{"formula": "Li6PS5I", "sg": "Cc", "xc": "r2SCAN meta-GGA", "phonon free energy Fph(50 K) [meV/atom]": 49, "phonon free energy Fph(100 K) [meV/atom]": 46, "phonon free energy Fph(200 K) [meV/atom]": 32, "phonon free energy Fph(298 K) [meV/atom]": 9, "phonon free energy Fph(600 K) [meV/atom]": -100, "phonon free energy Fph(1000 K) [meV/atom]": -302}